crystal	symmetry	functional	result
PdPt3S4	Fmmm	r2SCAN	mean atomic volume 18.7 Å3/atom
NaMnBi	P4/nmm, #129	r2SCAN+rVV10	highest hole effective mass in any crystal direction 3.42 mₑ; energy separation to the next band at the valence band maximum 0.00 eV; minimum interband spacing to the next-higher band over near-edge electron states 0.00 eV; minimum VB1–VB2 splitting over states near the VBM 0.00 eV